{"formula": "Al2 As6 Ba5 Cu2 Mn2 Te2", "sg": "#119", "xc": "DFT-HSE06", "calculated bandgap [eV]": 0.6}
{"formula": "Cu1 Lu1 O3", "sg": "#2", "xc": "r2SCAN+U", "E_f [eV atom⁻¹]": -2.3}
{"formula": "Ta2Au2Ge", "sg": "I4/mmm", "xc": "DFT-r2SCAN", "density [g/cm^3]": 14.84, "decomposition energy (negative if stable) [meV per atom]": 237, "atomisation energy per atom [eV atom⁻¹]": 5.33, "density of states at the Fermi level [per eV per atom]": 0.36}
{"formula": "SnIrO4", "sg": "Cmmm", "xc": "DFT-r2SCAN", "volume per atom [Å³/atom]": 11}
{"formula": "Pd1 S3 Si1", "sg": "#55", "xc": "DFT-HSE06", "calculated bandgap [eV]": 2.4}
{"formula": "B1 Co1 O5 Ru1", "sg": "#19", "xc": "r2SCAN+U", "volume per atom [Å³/atom]": 10}
{"formula": "N1 Ni6 Y3", "sg": "#71", "xc": "DFT-r2SCAN", "volume per atom [Å³/atom]": 15}
{"formula": "InSbO4 (indium antimonate)", "sg": "#14", "xc": "r2SCAN+rVV10", "E_f [eV atom⁻¹]": -1.8}
{"formula": "B1 Ni1 W1", "sg": "#62", "case": "(101) surface, spin-unpolarized", "xc": "DFT-r2SCAN", "surface energy γ [J/m²]": 3.4}
{"formula": "I1 O12 Sb1 Te2", "sg": "#2", "xc": "r2SCAN+rVV10", "net magnetic moment μ [μB per atom]": 0.0}
{"formula": "Bi2 O4 V1", "sg": "#14", "xc": "r2SCAN+U+rVV10", "volume per atom [Å³/atom]": 16}
{"formula": "Li8 Ni6 O15 Zn2", "sg": "#139", "xc": "DFT-r2SCAN", "maximum magnetic moment on an individual atom [μB]": 0.61, "magnetisation μ_0M [T]": 0.00, "unsigned degree of spin polarisation at E_F [%]": 0.00, "E(lowest non-FM order) − E(FM) [meV per magnetic atom]": -61}